DFT results

- hydrogen-covered silicon (001) 2×1 surface, reaction H* + H* → H2(g) (recombinative desorption) with one atom from each of two neighbouring top atoms that aren't dimerised (GeH-H and GeH-H), 2.36 nm² cell: r2SCAN+rVV10 (remark: this method missed its lab check on barriers; a lower path may exist) forward activation energy 2.15 eV, reverse activation barrier measured from the adsorbed final state 2.25 eV
- SiO2(101) surface (α-cristobalite) bearing 4.9 OH/nm² as single silanols, reaction O-Hf(C5H5)(NMe2)(OH)* + H2O → O-Hf(C5H5)(OH)2* + HNMe2 (co-reactant's ligand exchange; following O-H* + HfCp(NMe2)3 → O-Hf(C5H5)(NMe2)2* + HNMe2 and then O-Hf(C5H5)(NMe2)2* + H2O → O-Hf(C5H5)(NMe2)(OH)* + HNMe2; the grafted Hf is bonded to one O of the surface), 1.63 nm² cell: ωB97M-V//r2SCAN+rVV10 (remark: r2SCAN+rVV10 missed its lab check on barriers) activation energy with respect to the adsorbed reactant 0.28 eV, TS energy vs. separated reactants -0.38 eV, reverse activation barrier measured from the adsorbed final state 1.01 eV, overall kinetic barrier for reaction and desorption (largest cumulative climb between any state and a later one) 0.84 eV